First-principles data

Q: What does SevenNet-l3i5 (machine-learned potential) give for V6PdPt (space group Pm-3)?
A: The Voigt–Reuss–Hill shear modulus is 45.47 GPa, the aggregate Young's modulus Y (VRH) is 126.6 GPa, the C11 is 256.1 GPa, the C12 is 165.4 GPa, the C44 is 45.56 GPa and the ν_VRH is 0.392.

Q: What does SevenNet-l3i5 (machine-learned potential) give for MoPtSi (space group Cmmm) (remark: doubtful: it relaxed to a cell whose proportions differ from the given one's by over 8%)?
A: The Voigt–Reuss–Hill shear modulus is 52.13 GPa, the aggregate Young's modulus Y (VRH) is 144.9 GPa, the ν_VRH is 0.390, the longitudinal acoustic velocity (polycrystalline average) is 4.897 km s⁻¹, the polycrystalline shear wave velocity is 2.079 km s⁻¹ and the Debye temperature derived from elastic moduli is 286.0 K.

Task: estimate the PET-MAD-S 1.6 (machine-learned potential) result for Hf6SnBi2 (space group P-62c).
Answer: Voigt–Reuss–Hill shear modulus 45.39 GPa, aggregate Young's modulus Y (VRH) 120.2 GPa, highest zone-center phonon frequency of the computed cell 204.0 1/cm, ν_VRH 0.325, longitudinal acoustic velocity (polycrystalline average) 3.663 km s⁻¹ and polycrystalline shear wave velocity 1.866 km s⁻¹

Q: What does PET-OMat-S (machine-learned potential) give for Zr2AuZn3 (space group R-3m)?
A: The Voigt–Reuss–Hill shear modulus is 45.30 GPa, the aggregate Young's modulus Y (VRH) is 118.8 GPa, the C11 is 155.0 GPa, the C12 is 68.88 GPa, the C13 is 81.35 GPa and the C33 is 173.7 GPa.

Q: What does PET-OMAD-S (machine-learned potential) give for Zr6CuSn (space group Pm-3)?
A: The Voigt–Reuss–Hill shear modulus is 38.78 GPa, the aggregate Young's modulus Y (VRH) is 103.1 GPa, the C11 is 186.4 GPa, the C12 is 57.66 GPa, the C44 is 27.28 GPa and the ν_VRH is 0.329.

Q: What does DFT (PBEsol) give for RbAgC2 (space group P4/mmm)?
A: The Voigt–Reuss–Hill shear modulus is 14.34 GPa, the aggregate Young's modulus Y (VRH) is 37.06 GPa, the C11 is 25.23 GPa, the C12 is 13.66 GPa and the C13 is 1.31 GPa.

Task: estimate the MACE-MPA-0 (machine-learned potential) result for CaMgO4 (space group R-3) (P-1 order with 50% unlike pairs).
Answer: Voigt–Reuss–Hill shear modulus 44.26 GPa, aggregate Young's modulus Y (VRH) 116.6 GPa, highest zone-center phonon frequency of the computed cell 789.8 1/cm, ΔE relative to the P21/c configuration 24.33 meV per atom, ν_VRH 0.318 and longitudinal acoustic velocity (polycrystalline average) 7.364 km s⁻¹

Q: What does r2SCAN meta-GGA give for Cs2CeBr6 (space group P-3m1) (on the lattice of Cs2CeCl6)?
A: The Voigt–Reuss–Hill shear modulus is 12.57 GPa, the aggregate Young's modulus Y (VRH) is 33.09 GPa, the C11 is 48.53 GPa, the C12 is 22.05 GPa and the C13 is 19.95 GPa.

Task: estimate the PET-MAD-S 1.6 (machine-learned potential) result for In2Al3P4Sb (space group Cm).
Answer: Voigt–Reuss–Hill shear modulus 35.76 GPa, aggregate Young's modulus Y (VRH) 91.12 GPa, ν_VRH 0.274, theoretical Vickers hardness (H_v, empirical model) 5.400 GPa, longitudinal acoustic velocity (polycrystalline average) 5.463 km s⁻¹ and polycrystalline shear wave velocity 3.048 km s⁻¹

Q: What does DFT (PBEsol) give for ScInSe2 (space group P-3m1) (on the lattice of ScInTe2)?
A: The Voigt–Reuss–Hill shear modulus is 12.33 GPa, the aggregate Young's modulus Y (VRH) is 30.52 GPa, the C11 is 45.21 GPa, the C12 is 7.51 GPa, the C13 is 5.67 GPa and the C33 is 46.28 GPa.

Task: estimate the DFT (PBEsol) result for Au7Ni2 (space group P-31m).
Answer: Voigt–Reuss–Hill shear modulus 35.48 GPa, aggregate Young's modulus Y (VRH) 99.92 GPa, C11 230.6 GPa, C12 158.5 GPa, C13 150.0 GPa and C33 252.7 GPa

Task: estimate the PET-OMat-S (machine-learned potential) result for CsVS2O8 (space group C2/m).
Answer: Voigt–Reuss–Hill shear modulus 19.85 GPa, aggregate Young's modulus Y (VRH) 49.22 GPa, ν_VRH 0.240, longitudinal acoustic velocity (polycrystalline average) 4.277 km s⁻¹, polycrystalline shear wave velocity 2.503 km s⁻¹ and Debye temperature derived from elastic moduli 325.1 K

Task: estimate the EAM (force field) result for PdPt6 (space group C2/m).
Answer: Voigt–Reuss–Hill shear modulus 63.75 GPa, aggregate Young's modulus Y (VRH) 177.8 GPa, ν_VRH 0.395, longitudinal acoustic velocity (polycrystalline average) 4.260 km s⁻¹, polycrystalline shear wave velocity 1.775 km s⁻¹ and Debye temperature derived from elastic moduli 242.6 K

Task: estimate the SevenNet-0 (machine-learned potential) result for CaMgPt4 (space group F-43m).
Answer: Voigt–Reuss–Hill shear modulus 23.47 GPa, aggregate Young's modulus Y (VRH) 66.98 GPa, C11 181.9 GPa, C12 138.0 GPa, C44 24.57 GPa and ν_VRH 0.427

Task: estimate the SevenNet-l3i5 (machine-learned potential) result for L12-ordered AgCu3.
Answer: Voigt–Reuss–Hill shear modulus 36.77 GPa, aggregate Young's modulus Y (VRH) 100.7 GPa, C11 151.6 GPa, C12 115.7 GPa, C44 59.27 GPa and ν_VRH 0.369

Q: What does PET-OMat-S (machine-learned potential) give for MnZnCu2Te4 (space group P-42m) (remark: not the ground state)?
A: The Voigt–Reuss–Hill shear modulus is 11.56 GPa, the aggregate Young's modulus Y (VRH) is 29.42 GPa, the highest zone-center phonon frequency of the computed cell is 204.6 1/cm, the ν_VRH is 0.273, the longitudinal acoustic velocity (polycrystalline average) is 2.516 km s⁻¹ and the polycrystalline shear wave velocity is 1.407 km s⁻¹.

Q: What does PET-OMat-S (machine-learned potential) give for Ru3Rh2NiAl2 (space group P4/mmm)?
A: The Voigt–Reuss–Hill shear modulus is 114.4 GPa, the aggregate Young's modulus Y (VRH) is 292.0 GPa, the C11 is 385.6 GPa, the C12 is 107.7 GPa, the C13 is 176.7 GPa and the C33 is 270.5 GPa.

Task: estimate the PET-MAD-S 1.6 (machine-learned potential) result for Hf2PdAs4 (space group P-4m2).
Answer: Voigt–Reuss–Hill shear modulus 48.63 GPa, aggregate Young's modulus Y (VRH) 128.8 GPa, C11 182.4 GPa, C12 87.48 GPa, C13 100.7 GPa and C33 158.6 GPa

Task: estimate the r2SCAN meta-GGA result for Cs2NbVS4 (space group P-6m2).
Answer: Voigt–Reuss–Hill shear modulus 45.51 GPa, aggregate Young's modulus Y (VRH) 112.3 GPa, C11 130.3 GPa, C12 45.07 GPa, C13 28.19 GPa and C33 172.3 GPa

Task: estimate the SevenNet-l3i5 (machine-learned potential) result for Cu4Rh (space group I4/m).
Answer: Voigt–Reuss–Hill shear modulus 42.34 GPa, aggregate Young's modulus Y (VRH) 117.2 GPa, C11 215.1 GPa, C12 139.8 GPa, C13 154.7 GPa and C33 194.1 GPa

Q: What does PET-OMat-S (machine-learned potential) give for FeIr3 (space group Pm-3m) (remark: not the ground state)?
A: The Voigt–Reuss–Hill shear modulus is 160.0 GPa, the aggregate Young's modulus Y (VRH) is 354.1 GPa, the C11 is 300.7 GPa, the C12 is 74.70 GPa, the C44 is 201.9 GPa and the ν_VRH is 0.107.

Q: What does MACE-MPA-0 (machine-learned potential) give for Sn2HgZnS4 (space group Cm)?
A: The Voigt–Reuss–Hill shear modulus is 14.57 GPa, the aggregate Young's modulus Y (VRH) is 39.06 GPa, the ν_VRH is 0.340, the longitudinal acoustic velocity (polycrystalline average) is 3.401 km s⁻¹, the polycrystalline shear wave velocity is 1.674 km s⁻¹ and the Debye temperature derived from elastic moduli is 190.8 K.

Q: What does SevenNet-0 (machine-learned potential) give for Sc6Sn2N (space group P-3m1)?
A: The Voigt–Reuss–Hill shear modulus is 17.57 GPa, the aggregate Young's modulus Y (VRH) is 49.17 GPa, the C11 is 114.0 GPa, the C12 is 72.50 GPa, the C13 is 63.98 GPa and the C33 is 105.2 GPa.

Q: What does PET-MAD-S 1.6 (machine-learned potential) give for HfPtGe (space group Pnma)?
A: The Voigt–Reuss–Hill shear modulus is 62.99 GPa, the aggregate Young's modulus Y (VRH) is 167.8 GPa, the ν_VRH is 0.332, the longitudinal acoustic velocity (polycrystalline average) is 4.126 km s⁻¹, the polycrystalline shear wave velocity is 2.069 km s⁻¹ and the Debye temperature derived from elastic moduli is 269.9 K.

Task: estimate the SevenNet-l3i5 (machine-learned potential) result for TiRhCo2 (space group P4/mmm).
Answer: Voigt–Reuss–Hill shear modulus 54.85 GPa, aggregate Young's modulus Y (VRH) 149.5 GPa, C11 252.6 GPa, C12 196.1 GPa, C13 143.7 GPa and C33 201.5 GPa

Q: What does PET-OMAD-S+D3(BJ) (machine-learned potential) give for LaH2I (space group R-3m)?
A: The Voigt–Reuss–Hill shear modulus is 24.04 GPa, the aggregate Young's modulus Y (VRH) is 61.61 GPa, the C11 is 122.9 GPa, the C12 is 56.52 GPa, the C13 is 15.03 GPa and the C33 is 55.40 GPa.

Task: estimate the DFT (PBEsol) result for AlBAs2 (space group R3m).
Answer: Voigt–Reuss–Hill shear modulus 56.16 GPa, aggregate Young's modulus Y (VRH) 139.8 GPa, C11 167.7 GPa, C12 43.50 GPa and C13 45.51 GPa

Task: estimate the EAM (force field) result for Fe4Ni (space group I4/m).
Answer: Voigt–Reuss–Hill shear modulus 67.39 GPa, aggregate Young's modulus Y (VRH) 177.6 GPa, C11 257.1 GPa, C12 90.06 GPa, C13 141.4 GPa and C33 200.7 GPa

Task: estimate the PET-OMat-S (machine-learned potential) result for A15 V3Au.
Answer: Voigt–Reuss–Hill shear modulus 57.48 GPa, aggregate Young's modulus Y (VRH) 155.6 GPa, C11 327.8 GPa, C12 101.1 GPa, C44 35.15 GPa and ν_VRH 0.353

Task: estimate the MACE-MPA-0 (machine-learned potential) result for MgHg3SeSTe2 (space group Cm).
Answer: Voigt–Reuss–Hill shear modulus 13.23 GPa, aggregate Young's modulus Y (VRH) 35.36 GPa, ν_VRH 0.336, longitudinal acoustic velocity (polycrystalline average) 2.888 km s⁻¹, polycrystalline shear wave velocity 1.435 km s⁻¹ and Debye temperature derived from elastic moduli 150.9 K

Q: What does MACE-MPA-0 (machine-learned potential) give for Co3NiCu2 (space group Amm2)?
A: The Voigt–Reuss–Hill shear modulus is 85.82 GPa, the aggregate Young's modulus Y (VRH) is 221.0 GPa, the ν_VRH is 0.287, the longitudinal acoustic velocity (polycrystalline average) is 5.685 km s⁻¹, the polycrystalline shear wave velocity is 3.105 km s⁻¹ and the Debye temperature derived from elastic moduli is 459.8 K.

Task: estimate the DFT (PBEsol) result for Ag2MgGeS2Se2 (space group Fmm2).
Answer: Voigt–Reuss–Hill shear modulus 15.56 GPa, aggregate Young's modulus Y (VRH) 42.93 GPa, ν_VRH 0.379, longitudinal acoustic velocity (polycrystalline average) 4.112 km s⁻¹ and polycrystalline shear wave velocity 1.814 km s⁻¹